Relaxed structures from a DFT study of these cases:
- a Si dangling bond (backed by three O) with added S near the interface of SiO2 on Si0.75Ge0.25(110) strained to Si
- a Si dangling bond (backed by three O) near the interface of SiO2 on Si0.75Ge0.25(110) strained to Si

They can include metastable forms and reference structures, such as a clean host or a free molecule. Learned potentials proposed many of the starting structures, and made any amorphous part.

A periodic cell (Ge24H5O73SSi128, net moment 1 μB), relaxed in r2SCAN:
231
Lattice="10.8886 0 0 0 11.5491 0 -0.1192 0.8476 31.2664" pbc="T T T"
Si 1.508 0.323 0.643
Si 1.517 4.094 0.558
Si 7.974 6.102 0.641
Si 7.95 2.169 0.679
Si 2.876 6.024 0.718
Si 1.495 7.896 0.655
Si 2.744 9.886 0.719
Si 2.907 2.204 0.797
Si 6.702 4.147 0.85
Si 8.085 9.939 0.812
Si 6.644 0.221 0.854
Si 6.707 8.048 0.85
Si 0.009 0.301 2.519
Si 9.507 2.204 2.489
Si 0.023 4.124 2.462
Si 9.503 6.032 2.47
Ge 0.026 7.956 2.564
Si 9.543 9.925 2.632
Si 4.042 6.049 2.742
Si 3.996 9.911 2.711
Si 5.36 0.249 2.787
Si 4.062 2.187 2.802
Ge 5.42 4.129 2.823
Ge 5.4 8.002 2.806
Si 8.167 2.194 4.487
Si 1.291 4.162 4.495
Si 8.209 6.048 4.5
Si 1.245 0.273 4.553
Si 6.792 0.29 4.625
Si 2.671 6.049 4.62
Si 1.303 7.947 4.611
Ge 2.648 9.904 4.647
Ge 8.191 9.905 4.613
Ge 2.62 2.202 4.653
Si 6.867 4.132 4.672
Si 6.831 7.948 4.68
Si 10.856 0.247 6.518
Ge 9.472 2.17 6.495
Ge -0.016 4.151 6.498
Si 4.083 6.044 6.517
Si 9.502 6.089 6.472
Si 5.46 0.258 6.564
Ge 4.08 2.209 6.599
Si 5.473 4.146 6.563
Si -0.022 7.981 6.553
Si 5.437 7.972 6.577
Si 4.084 9.899 6.571
Si 9.517 9.891 6.589
Ge 8.125 6.062 8.427
Ge 1.348 0.268 8.479
Si 6.791 0.266 8.494
Si 2.704 2.221 8.538
Si 8.125 2.19 8.475
Si 1.337 4.107 8.483
Si 6.776 4.103 8.5
Ge 2.718 6.051 8.482
Si 1.339 7.996 8.481
Si 6.751 8.006 8.53
Si 2.739 9.874 8.507
Si 8.147 9.899 8.503
Si 9.489 2.187 10.397
Si -0.013 4.086 10.409
Si 4.077 6.085 10.436
Ge 9.543 6.062 10.402
Si 0.016 8.018 10.434
Si 9.514 9.9 10.419
Si -0.034 11.82 10.442
Ge 5.405 11.814 10.448
Si 4.012 2.202 10.472
Ge 5.417 4.125 10.465
Si 5.43 7.987 10.483
Si 4.035 9.862 10.475
Si 8.131 2.19 12.322
Si 2.677 2.187 12.399
Si 1.317 4.101 12.35
Si 6.782 4.093 12.418
Ge 2.675 6.064 12.355
Ge 8.134 6.052 12.387
Si 1.305 8.018 12.41
Si 6.744 7.992 12.438
Si 2.704 9.899 12.422
Ge 8.162 9.898 12.39
Si 1.342 11.805 12.364
Si 6.774 11.833 12.404
Si 4.054 2.17 14.308
Ge 9.517 2.215 14.252
Si 5.422 4.071 14.336
Si 0.004 4.15 14.293
Ge 4.099 6.066 14.331
Si 9.525 6.062 14.312
Si 5.414 11.823 14.323
Si -0.032 7.979 14.357
Si 5.423 8.033 14.396
Si 4.028 9.918 14.392
Si 9.484 9.865 14.379
Ge 0.014 11.78 14.354
Si 1.455 4.096 16.145
Ge 8.067 6.054 16.198
Si 2.776 2.166 16.266
Ge 8.192 2.189 16.265
Si 6.731 4.089 16.276
Si 2.725 6.032 16.261
Si 8.075 9.909 16.264
Si 1.353 11.846 16.341
Si 6.747 11.825 16.257
Ge 1.304 7.97 16.364
Si 6.686 8.021 16.391
Si 2.709 9.92 16.382
Si 0.174 4.192 18.05
Si 9.507 5.939 18.049
Si 4.107 2.18 18.223
Si 9.66 2.318 18.166
Si 4.025 5.993 18.202
Si 10.657 7.972 18.247
Si 9.409 9.971 18.172
Si 5.445 11.796 18.217
Si 5.435 4.11 18.251
Si -0.033 11.809 18.267
Si 5.283 7.945 18.368
Si 3.995 9.972 18.39
H 3.178 2.165 19.394
O 8.609 2.742 19.366
O 8.597 5.5 19.359
O 1.028 4.339 19.468
O 3.071 6.014 19.545
O 6.432 11.732 19.536
O 6.381 4.11 19.611
O 8.53 10.112 19.566
O 0.848 11.584 19.643
O 6.093 7.667 19.799
O 3.119 10.269 19.77
Si 7.965 4.119 19.933
Si 1.888 5.343 20.408
Si 0.259 7.921 20.529
Si 7.426 10.866 20.468
Si 1.764 10.641 20.596
O 0.982 6.539 21.009
O 1.066 9.244 21.009
H 9.822 7.962 21.174
Si 6.112 8.189 21.325
O 6.653 9.713 21.302
O 8.308 4.099 21.486
O 8.078 11.905 21.517
O 2.494 4.501 21.63
O 4.635 8.228 22.008
O 1.956 11.442 21.976
O 6.988 7.204 22.289
O 4.948 3.975 22.516
O 3.095 2.094 22.56
Si 3.353 3.684 22.695
Si 8.746 4.591 22.94
Si 7.701 0.833 23.018
O 6.597 2.009 23.018
O 9.2 6.153 23.004
Si 2.097 0.976 23.167
O 9.983 3.717 23.472
Si 8.108 7.258 23.478
Si 6.077 3.435 23.562
Si 4.461 8.335 23.616
O 8.438 8.848 23.649
O 0.724 1.681 23.665
O 9.047 1.272 23.765
O 7.371 4.383 23.793
O 7.034 11.132 23.766
O 3.231 9.287 24.008
Si 10.22 2.283 24.192
O 2.901 4.065 24.214
O 4.114 6.858 24.207
O 5.84 8.902 24.266
Si 7.254 9.691 24.411
O 2.734 11.797 24.472
H 0.438 9.231 24.799
O 0.839 10.095 24.906
O 5.307 3.37 24.99
O 7.82 6.833 25.038
Si 2.441 10.293 25.004
Si 3.844 3.813 25.515
Si 3.551 6.685 25.72
O 10.123 2.534 25.8
O 1.95 6.967 25.777
O 7.639 9.878 25.971
O 10.265 7.177 26.133
O 3.907 5.224 26.305
Si 8.793 6.485 26.288
S 6.471 1.178 26.369
O 9.067 4.89 26.355
O 3.239 2.673 26.467
O 2.963 10.08 26.531
O 4.301 7.793 26.603
Si 0.797 7.06 26.904
Si 9.491 3.453 26.97
Si 6.808 10.783 27.044
Si 4.071 9.213 27.329
O 5.421 10.05 27.308
O 8.111 7.067 27.63
O 8.179 2.817 27.698
O 1.409 1.326 27.806
O 1.056 8.344 27.84
Si 2.684 2.305 27.927
O 0.896 5.802 27.889
O 10.526 3.608 28.205
O 7.549 10.853 28.472
O 9.912 12.034 28.577
O 2.223 3.668 28.684
O 9.749 9.427 28.731
O 3.793 1.536 28.822
Si 0.838 4.494 28.814
O 3.8 8.828 28.884
O 7.468 4.987 28.976
Si 7.44 6.586 29.011
Si 0.43 9.191 29.049
Si 0.588 12.137 28.978
Si 7.506 3.392 29.059
O 5.916 7.134 29.101
O 1.171 10.63 29.14
Si 9.001 10.807 29.124
O 5.972 2.921 29.154
Si 4.827 2.099 29.926
Si 4.758 7.967 29.878
O 8.324 7.054 30.301
O 0.703 1.347 30.406
O 8.366 2.929 30.363
O 0.595 4.881 30.366
O 0.567 8.492 30.498
O 3.811 6.945 30.703
O 8.911 10.897 30.73
O 5.539 0.925 30.782
O 3.996 3.057 30.931
O 5.508 9.003 30.868
H 3.577 10.767 30.852
H 5.607 5.021 31.002

A periodic cell (Ge24H5O73SSi128, charge +1, net moment 2 μB), relaxed in r2SCAN:
231
Lattice="10.8886 0 0 0 11.5491 0 -0.1192 0.8476 31.2664" pbc="T T T"
Si 1.516 4.091 0.548
Si 1.509 0.322 0.631
Si 7.975 6.101 0.633
Si 1.497 7.894 0.645
Si 7.952 2.165 0.669
Si 2.878 6.019 0.71
Si 2.747 9.882 0.709
Si 6.642 0.221 0.848
Si 2.91 2.201 0.788
Si 6.703 4.146 0.841
Si 6.706 8.048 0.843
Si 8.086 9.938 0.803
Si 0.013 0.297 2.512
Si 9.507 2.203 2.481
Si 0.025 4.12 2.454
Si 9.504 6.032 2.464
Ge 0.029 7.953 2.557
Si 9.543 9.924 2.625
Si 4.043 6.049 2.736
Si 3.994 9.911 2.703
Si 5.361 0.245 2.783
Si 4.061 2.188 2.797
Ge 5.424 4.124 2.816
Ge 5.403 7.998 2.803
Si 1.244 0.274 4.545
Si 8.169 2.189 4.477
Si 1.29 4.164 4.486
Si 8.212 6.044 4.493
Si 6.79 0.29 4.62
Ge 2.623 2.197 4.65
Si 2.674 6.045 4.614
Si 1.301 7.948 4.604
Ge 2.652 9.898 4.644
Ge 8.194 9.9 4.607
Si 6.867 4.133 4.67
Si 6.83 7.95 4.678
Si 10.86 0.239 6.514
Ge 9.47 2.173 6.488
Ge -0.013 4.144 6.492
Si 4.081 6.046 6.515
Si 9.501 6.092 6.466
Si -0.018 7.976 6.549
Si 5.462 0.253 6.562
Ge 4.078 2.211 6.596
Si 5.475 4.142 6.56
Si 5.44 7.967 6.577
Si 4.082 9.901 6.571
Si 9.515 9.892 6.586
Ge 8.13 6.056 8.424
Ge 1.343 0.272 8.478
Si 6.789 0.268 8.493
Si 2.707 2.216 8.537
Si 8.13 2.184 8.473
Si 1.334 4.111 8.481
Si 6.775 4.105 8.498
Ge 2.721 6.046 8.481
Si 1.335 7.999 8.483
Si 6.75 8.009 8.531
Si 2.74 9.87 8.508
Si 8.151 9.894 8.504
Si 9.487 2.189 10.398
Si -0.011 4.081 10.41
Si 4.074 6.088 10.438
Ge 9.54 6.064 10.405
Si 0.018 8.014 10.438
Si 9.51 9.902 10.424
Si -0.032 11.815 10.446
Si 4.01 2.204 10.474
Ge 5.42 4.119 10.465
Si 5.433 7.982 10.485
Si 4.031 9.866 10.478
Ge 5.408 11.809 10.45
Si 8.132 2.188 12.325
Si 2.679 2.183 12.404
Si 1.315 4.103 12.352
Si 6.779 4.097 12.423
Ge 8.135 6.049 12.389
Ge 2.678 6.059 12.359
Si 1.304 8.02 12.416
Si 6.742 7.995 12.443
Si 2.705 9.895 12.429
Ge 8.162 9.896 12.396
Si 1.339 11.808 12.37
Si 6.77 11.837 12.41
Si 4.051 2.172 14.315
Ge 9.513 2.218 14.256
Si 0.004 4.148 14.296
Si 5.422 4.068 14.343
Ge 4.097 6.067 14.338
Si 9.522 6.064 14.317
Si 5.414 11.82 14.331
Si -0.03 7.977 14.363
Si 5.425 8.03 14.402
Si 4.025 9.919 14.4
Si 9.481 9.868 14.387
Ge 0.014 11.779 14.361
Si 1.451 4.098 16.15
Ge 8.065 6.052 16.201
Si 2.776 2.166 16.274
Ge 8.191 2.188 16.27
Si 6.728 4.09 16.284
Si 2.723 6.031 16.265
Si 8.074 9.908 16.27
Si 1.351 11.848 16.348
Si 6.745 11.826 16.262
Ge 1.3 7.972 16.374
Si 6.685 8.021 16.398
Si 2.707 9.919 16.388
Si 0.172 4.192 18.057
Si 9.505 5.941 18.054
Si 4.104 2.179 18.232
Si 9.658 2.318 18.174
Si 4.021 5.995 18.209
Si 9.408 9.97 18.18
Si 5.445 11.795 18.225
Si 5.431 4.11 18.262
Si 10.655 7.971 18.256
Si -0.035 11.808 18.276
Si 5.281 7.945 18.376
Si 3.993 9.973 18.398
H 3.171 2.159 19.399
O 8.598 2.744 19.36
O 8.588 5.5 19.355
O 1.028 4.34 19.469
O 3.061 6.022 19.543
O 6.437 11.734 19.535
O 6.376 4.113 19.619
O 8.527 10.109 19.568
O 0.85 11.583 19.645
O 6.092 7.669 19.801
O 3.115 10.268 19.771
Si 7.961 4.121 19.94
Si 1.886 5.344 20.416
Si 0.256 7.92 20.542
Si 7.426 10.867 20.475
Si 1.763 10.642 20.604
O 0.976 6.537 21.014
O 1.064 9.245 21.011
H 9.814 7.964 21.176
Si 6.109 8.189 21.331
O 6.648 9.715 21.301
O 8.321 4.1 21.486
O 8.082 11.906 21.517
O 2.5 4.501 21.628
O 4.632 8.227 22.008
O 1.959 11.444 21.979
O 6.99 7.204 22.288
O 4.952 3.977 22.515
O 3.1 2.094 22.557
Si 3.358 3.684 22.696
Si 8.752 4.593 22.944
Si 7.704 0.836 23.021
O 6.601 2.011 23.015
O 9.202 6.157 23.003
Si 2.102 0.979 23.17
O 9.989 3.721 23.475
Si 8.108 7.259 23.479
Si 6.082 3.437 23.562
Si 4.459 8.336 23.618
O 8.437 8.849 23.649
O 0.73 1.684 23.664
O 9.052 1.276 23.764
O 7.375 4.385 23.791
O 7.038 11.134 23.766
O 3.227 9.286 24.009
Si 10.225 2.285 24.191
O 2.905 4.065 24.214
O 4.117 6.857 24.207
O 5.839 8.906 24.264
Si 7.254 9.692 24.412
O 2.739 11.798 24.473
H 0.432 9.24 24.798
O 0.837 10.102 24.908
O 5.312 3.371 24.99
O 7.818 6.832 25.037
Si 2.44 10.294 25.004
Si 3.849 3.814 25.514
Si 3.554 6.683 25.72
O 10.129 2.532 25.8
O 1.952 6.963 25.774
O 7.635 9.877 25.974
O 10.265 7.178 26.13
O 3.91 5.223 26.307
Si 8.795 6.485 26.283
S 6.461 1.176 26.373
O 9.069 4.89 26.354
O 3.243 2.673 26.466
O 2.961 10.082 26.533
O 4.3 7.791 26.606
Si 0.798 7.058 26.899
Si 9.493 3.453 26.965
Si 6.804 10.781 27.045
Si 4.068 9.212 27.328
O 5.419 10.046 27.319
O 8.114 7.065 27.628
O 8.18 2.818 27.693
O 1.411 1.323 27.803
O 1.056 8.344 27.835
Si 2.684 2.305 27.922
O 0.895 5.804 27.891
O 10.525 3.606 28.205
O 7.547 10.853 28.474
O 9.913 12.032 28.572
O 2.222 3.665 28.686
O 9.748 9.424 28.735
O 3.79 1.535 28.824
Si 0.838 4.492 28.807
O 3.795 8.824 28.885
O 7.473 4.987 28.988
Si 7.443 6.587 29.006
Si 0.431 9.189 29.043
Si 0.588 12.135 28.971
Si 7.51 3.392 29.053
O 5.918 7.132 29.103
O 1.17 10.629 29.146
Si 9 10.806 29.118
O 5.977 2.921 29.158
Si 4.829 2.097 29.92
Si 4.757 7.965 29.87
O 8.325 7.06 30.3
O 0.7 1.345 30.403
O 8.369 2.925 30.36
O 0.593 4.877 30.364
O 0.569 8.485 30.493
O 3.814 6.939 30.703
O 8.913 10.901 30.727
O 5.537 0.922 30.78
H 3.586 10.768 30.848
O 4.005 3.056 30.934
O 5.502 8.998 30.87
H 5.602 5.017 31

A periodic cell (Ge24H5O73SSi128, charge -1), relaxed in r2SCAN:
231
Lattice="10.8886 0 0 0 11.5491 0 -0.1192 0.8476 31.2664" pbc="T T T"
Si 1.512 0.319 0.627
Si 7.941 2.144 0.648
Si 1.497 4.077 0.552
Si 7.962 6.089 0.626
Si 1.479 7.889 0.607
Si 2.848 6.008 0.721
Si 2.737 9.874 0.692
Si 6.626 0.207 0.834
Si 2.908 2.2 0.786
Si 6.701 4.127 0.83
Si 6.697 8.035 0.824
Si 8.077 9.932 0.765
Si 0.004 0.29 2.502
Si 9.494 2.188 2.468
Si 0.007 4.109 2.454
Si 9.496 6.024 2.454
Ge 0.02 7.95 2.534
Si 9.528 9.915 2.601
Si 4.03 6.047 2.737
Si 3.986 9.903 2.689
Si 5.35 0.242 2.772
Si 4.058 2.184 2.793
Ge 5.414 4.126 2.803
Ge 5.396 7.999 2.788
Si 1.237 0.266 4.536
Si 8.158 2.188 4.467
Si 1.283 4.156 4.482
Si 8.203 6.045 4.485
Si 6.783 0.283 4.609
Ge 2.613 2.196 4.64
Si 2.663 6.045 4.614
Si 1.293 7.942 4.588
Ge 2.642 9.898 4.629
Ge 8.187 9.9 4.591
Si 6.86 4.129 4.655
Si 6.824 7.945 4.665
Si 10.851 0.245 6.504
Si 5.455 0.255 6.55
Ge 9.465 2.168 6.477
Ge -0.022 4.149 6.486
Si 5.469 4.144 6.549
Si 4.078 6.043 6.507
Si 9.496 6.088 6.456
Si 10.862 7.98 6.534
Ge 4.074 2.207 6.585
Si 5.433 7.971 6.564
Si 4.078 9.897 6.555
Si 9.511 9.89 6.571
Ge 8.122 6.064 8.413
Ge 1.344 0.269 8.465
Si 6.787 0.267 8.479
Si 2.702 2.223 8.526
Si 8.123 2.191 8.461
Si 1.333 4.109 8.47
Si 6.772 4.104 8.486
Ge 2.716 6.052 8.472
Si 1.335 7.998 8.465
Si 6.747 8.008 8.518
Si 2.737 9.875 8.494
Si 8.145 9.9 8.489
Si 9.487 2.191 10.384
Si -0.014 4.09 10.398
Si 4.075 6.09 10.425
Ge 9.54 6.066 10.388
Si 0.016 8.023 10.42
Si 9.512 9.904 10.405
Si -0.035 11.824 10.432
Ge 5.404 11.819 10.435
Si 4.01 2.206 10.46
Ge 5.416 4.129 10.454
Si 5.429 7.992 10.474
Si 4.033 9.867 10.463
Si 8.132 2.198 12.311
Si 1.317 4.109 12.34
Ge 2.676 6.072 12.345
Si 2.677 2.195 12.389
Si 6.782 4.101 12.408
Ge 8.135 6.061 12.375
Si 1.305 8.026 12.398
Si 6.744 8.001 12.432
Si 2.705 9.906 12.412
Ge 8.164 9.906 12.38
Si 1.341 11.812 12.356
Si 6.774 11.84 12.39
Ge 9.517 2.225 14.242
Si 4.056 2.182 14.296
Si 5.426 4.082 14.328
Si 0.006 4.161 14.283
Ge 4.102 6.077 14.32
Si 9.527 6.074 14.299
Si -0.028 7.99 14.348
Ge 0.017 11.791 14.349
Si 5.415 11.833 14.308
Si 5.429 8.045 14.395
Si 4.029 9.927 14.384
Si 9.485 9.876 14.371
Si 1.457 4.11 16.136
Si 2.729 6.046 16.247
Ge 8.069 6.066 16.185
Si 6.748 11.836 16.239
Si 2.782 2.182 16.256
Ge 8.195 2.201 16.257
Si 6.732 4.102 16.271
Si 8.081 9.923 16.259
Si 1.36 11.862 16.337
Ge 1.306 7.984 16.359
Si 6.691 8.035 16.396
Si 2.714 9.934 16.378
Si 0.179 4.206 18.044
Si 9.511 5.954 18.035
Si 4.111 2.195 18.213
Si 9.663 2.333 18.162
Si 4.027 6.015 18.191
Si 10.659 7.985 18.242
Si 9.421 9.992 18.165
Si 5.454 11.813 18.203
Si 5.436 4.128 18.251
Si -0.019 11.826 18.27
Si 5.287 7.963 18.383
Si 4.002 9.991 18.389
O 8.606 2.768 19.346
O 8.586 5.521 19.332
H 3.178 2.173 19.379
O 1.039 4.347 19.455
O 3.049 6.054 19.511
O 6.461 11.765 19.498
O 6.383 4.129 19.607
O 8.553 10.148 19.556
O 0.86 11.598 19.643
O 6.061 7.679 19.823
O 3.127 10.293 19.763
Si 7.968 4.142 19.932
Si 1.895 5.358 20.398
Si 0.256 7.928 20.528
Si 7.446 10.911 20.46
Si 1.774 10.653 20.604
O 0.971 6.541 20.997
O 1.078 9.248 20.983
H 9.819 7.979 21.168
Si 6.111 8.233 21.348
O 6.66 9.749 21.255
O 8.338 4.131 21.471
O 8.092 11.967 21.485
O 2.538 4.529 21.599
O 4.648 8.3 22.047
O 1.963 11.432 21.99
O 7.002 7.244 22.287
O 3.077 2.104 22.484
O 4.969 3.955 22.505
Si 3.373 3.681 22.669
Si 8.757 4.604 22.943
Si 7.709 0.836 23.02
O 6.596 2.001 23.017
O 9.191 6.17 23.013
Si 2.115 0.993 23.164
O 10.004 3.732 23.455
Si 8.099 7.274 23.505
O 0.732 1.688 23.643
Si 6.085 3.421 23.581
Si 4.484 8.384 23.667
O 8.46 8.84 23.717
O 7.103 11.075 23.672
O 9.054 1.296 23.757
O 7.385 4.369 23.779
O 3.276 9.357 24.073
Si 10.233 2.296 24.183
O 2.9 4.045 24.18
O 4.075 6.894 24.193
O 5.879 8.892 24.313
Si 7.283 9.719 24.484
O 2.79 11.874 24.471
O 5.312 3.443 24.998
O 7.776 6.799 25.04
H 0.518 9.362 25.095
O 0.945 10.219 25.057
Si 2.558 10.394 25.094
Si 3.831 3.822 25.5
Si 3.487 6.693 25.696
O 1.88 6.955 25.738
O 10.151 2.549 25.787
O 7.665 9.941 26.022
O 10.215 7.182 26.145
S 5.907 0.917 26.262
O 9.057 4.882 26.34
O 3.84 5.235 26.281
Si 8.754 6.47 26.288
O 3.191 2.705 26.452
O 4.215 7.772 26.608
O 3.136 10.175 26.6
Si 0.758 7.072 26.893
Si 9.481 3.445 26.957
Si 6.682 10.831 27.052
Si 4.136 9.175 27.396
O 8.066 7.038 27.631
O 5.611 9.707 27.568
O 8.181 2.802 27.67
O 1.398 1.346 27.795
O 1.021 8.389 27.786
Si 2.671 2.325 27.914
O 0.879 5.848 27.921
O 10.523 3.627 28.188
O 7.53 10.986 28.458
O 9.918 12.073 28.575
O 2.213 3.69 28.682
O 9.724 9.471 28.704
O 3.743 1.553 28.846
Si 0.826 4.51 28.803
O 3.714 8.731 28.919
Si 7.504 3.348 29.022
O 7.495 4.952 29.005
Si 7.416 6.548 29.012
Si 0.401 9.22 29.011
Si 0.586 12.154 28.966
O 5.88 7.046 29.138
O 1.165 10.646 29.139
Si 8.963 10.858 29.078
O 5.96 2.927 29.161
Si 4.816 2.097 29.91
Si 4.729 7.911 29.882
O 8.354 2.877 30.343
O 8.308 7.047 30.294
O 0.711 1.362 30.401
O 0.574 4.874 30.368
O 0.549 8.494 30.456
O 3.812 6.882 30.744
O 8.916 10.909 30.707
O 5.506 0.917 30.781
H 3.58 10.757 30.835
O 4.008 3.062 30.942
O 5.477 8.961 30.867
H 5.597 5.007 30.994

A periodic cell (Ge24H5O73SSi128, charge +1), relaxed in HSE06:
231
Lattice="10.8886 0 0 0 11.5491 0 -0.1192 0.8476 31.2664" pbc="T T T"
Si 1.523 0.314 0.65
Si 1.504 4.075 0.555
Si 7.965 6.089 0.633
Si 1.491 7.888 0.634
Si 7.948 2.151 0.668
Si 2.86 6.003 0.727
Si 2.749 9.869 0.722
Si 2.915 2.199 0.802
Si 6.702 4.133 0.846
Si 6.694 8.037 0.839
Si 8.068 9.935 0.788
Si 6.625 0.219 0.857
Si 0.008 0.286 2.514
Si 9.499 2.192 2.483
Si 0.013 4.108 2.456
Si 9.495 6.024 2.464
Ge 0.022 7.945 2.55
Si 9.531 9.919 2.612
Si 4.032 6.045 2.748
Si 3.989 9.905 2.714
Si 5.354 0.237 2.796
Si 4.063 2.186 2.809
Ge 5.427 4.12 2.824
Ge 5.4 7.989 2.809
Si 1.234 0.268 4.545
Si 8.165 2.181 4.474
Si 1.282 4.163 4.482
Si 8.212 6.038 4.491
Si 6.785 0.286 4.625
Si 2.67 6.039 4.621
Si 1.293 7.942 4.601
Ge 8.194 9.893 4.602
Ge 2.616 2.19 4.654
Si 6.868 4.132 4.678
Si 6.827 7.944 4.684
Ge 2.649 9.889 4.653
Si 10.858 0.23 6.514
Ge 9.466 2.169 6.484
Ge -0.014 4.139 6.491
Si 4.079 6.044 6.516
Si 9.498 6.093 6.462
Si -0.019 7.971 6.547
Si 5.463 0.247 6.565
Ge 4.076 2.209 6.596
Si 5.475 4.138 6.561
Si 5.439 7.961 6.58
Si 4.082 9.898 6.576
Si 9.512 9.888 6.584
Ge 8.13 6.053 8.418
Ge 1.343 0.271 8.477
Si 6.79 0.267 8.492
Si 2.707 2.214 8.537
Si 8.131 2.18 8.471
Si 1.332 4.11 8.48
Si 6.774 4.103 8.496
Ge 2.721 6.044 8.48
Si 1.334 8.001 8.479
Si 6.748 8.011 8.532
Si 2.742 9.865 8.509
Si 8.152 9.891 8.501
Si 9.487 2.189 10.393
Si -0.009 4.077 10.406
Si 4.076 6.093 10.435
Ge 9.543 6.067 10.398
Si 0.021 8.017 10.433
Si 9.51 9.904 10.418
Si -0.031 11.814 10.445
Ge 5.409 11.807 10.448
Si 4.008 2.206 10.472
Ge 5.421 4.118 10.463
Si 5.436 7.983 10.486
Si 4.03 9.866 10.478
Si 8.135 2.189 12.317
Si 1.318 4.106 12.346
Si 2.68 2.183 12.398
Si 6.782 4.099 12.419
Ge 2.68 6.063 12.354
Ge 8.137 6.052 12.381
Si 1.305 8.027 12.409
Si 6.742 8.001 12.443
Si 2.709 9.897 12.427
Ge 8.165 9.898 12.391
Si 1.342 11.809 12.364
Si 6.773 11.842 12.405
Ge 9.519 2.224 14.246
Si 4.055 2.175 14.302
Si 5.425 4.069 14.332
Si 0.011 4.154 14.287
Ge 4.104 6.074 14.331
Si 9.53 6.072 14.304
Si 5.417 11.824 14.322
Si -0.024 7.982 14.354
Si 5.431 8.039 14.403
Si 4.029 9.924 14.395
Si 9.485 9.87 14.382
Ge 0.021 11.781 14.357
Si 1.462 4.104 16.135
Ge 8.066 6.061 16.18
Si 6.749 11.83 16.248
Si 2.786 2.173 16.26
Ge 8.198 2.191 16.259
Si 6.735 4.095 16.265
Si 2.73 6.038 16.257
Si 8.079 9.914 16.263
Si 1.363 11.857 16.339
Ge 1.304 7.98 16.367
Si 6.687 8.032 16.401
Si 2.713 9.927 16.38
Si 0.183 4.202 18.042
Si 9.511 5.946 18.029
Si 4.117 2.187 18.21
Si 9.672 2.329 18.16
Si 5.445 4.114 18.242
Si 4.034 5.997 18.197
Si 10.651 7.978 18.242
Si 9.418 9.987 18.169
Si 5.451 11.801 18.21
Si -0.019 11.82 18.267
Si 5.279 7.955 18.383
Si 3.994 9.985 18.391
O 8.618 2.756 19.343
O 8.588 5.504 19.317
H 3.183 2.172 19.372
O 1.039 4.349 19.447
O 3.074 6.01 19.523
O 6.447 11.74 19.508
O 6.393 4.11 19.589
O 8.546 10.144 19.552
O 0.861 11.598 19.633
O 6.067 7.686 19.812
O 3.118 10.291 19.756
Si 7.975 4.129 19.92
Si 1.899 5.344 20.4
Si 0.264 7.923 20.526
Si 7.439 10.891 20.461
Si 1.767 10.653 20.596
O 0.993 6.544 20.983
O 1.072 9.249 20.971
H 9.83 7.962 21.171
Si 6.117 8.216 21.341
O 6.667 9.731 21.27
O 8.341 4.124 21.459
O 8.082 11.942 21.493
O 2.507 4.508 21.612
O 4.652 8.274 22.035
O 1.942 11.429 21.984
O 7.003 7.233 22.286
O 3.06 2.09 22.504
O 4.944 3.942 22.499
Si 3.351 3.667 22.675
Si 8.746 4.599 22.93
Si 7.706 0.834 23.012
O 6.603 2.005 23.023
O 9.192 6.16 23.005
Si 2.09 0.98 23.164
O 9.973 3.715 23.46
Si 8.105 7.264 23.494
Si 6.074 3.428 23.558
Si 4.48 8.364 23.647
O 0.714 1.675 23.654
O 8.453 8.842 23.683
O 7.067 11.105 23.712
O 9.043 1.275 23.769
O 7.36 4.389 23.751
O 3.273 9.338 24.044
Si 10.216 2.286 24.187
O 2.901 4.033 24.191
O 4.08 6.888 24.199
O 5.87 8.893 24.296
Si 7.275 9.705 24.437
O 2.759 11.842 24.469
H 0.552 9.269 24.839
O 5.315 3.402 24.987
O 7.805 6.817 25.041
O 0.931 10.12 25.052
Si 2.531 10.353 25.063
Si 3.843 3.812 25.497
Si 3.502 6.682 25.701
O 10.127 2.543 25.79
O 1.9 6.946 25.762
O 7.657 9.934 25.982
O 10.232 7.168 26.166
S 6.015 0.963 26.317
O 9.045 4.88 26.349
O 3.871 5.224 26.274
Si 8.768 6.47 26.294
O 3.233 2.69 26.465
O 4.233 7.764 26.613
O 3.134 10.163 26.566
Si 0.773 7.071 26.91
Si 9.485 3.451 26.962
Si 6.744 10.765 27.064
Si 4.116 9.167 27.38
O 5.573 9.767 27.525
O 8.071 7.035 27.636
O 8.19 2.81 27.695
O 1.425 1.336 27.821
O 1.038 8.379 27.813
Si 2.688 2.328 27.922
O 0.896 5.851 27.94
O 10.535 3.634 28.182
O 7.573 10.955 28.443
O 9.943 12.061 28.603
O 2.223 3.689 28.678
O 9.747 9.46 28.749
O 3.783 1.565 28.839
Si 0.838 4.509 28.806
O 3.741 8.749 28.916
Si 7.521 3.364 29.049
O 7.485 4.962 29.027
Si 7.422 6.556 29.019
Si 0.428 9.21 29.036
Si 0.613 12.143 28.988
O 5.891 7.068 29.141
Si 8.998 10.848 29.107
O 5.986 2.912 29.182
O 1.185 10.636 29.162
Si 4.826 2.108 29.932
Si 4.737 7.919 29.888
O 8.305 7.05 30.307
O 0.733 1.342 30.424
O 8.368 2.902 30.371
O 0.592 4.855 30.375
O 0.575 8.494 30.483
O 3.813 6.898 30.746
O 8.886 10.919 30.722
O 5.506 0.929 30.808
O 5.482 8.96 30.881
H 3.598 10.758 30.872
O 4.004 3.067 30.951
H 5.59 5.001 31.018
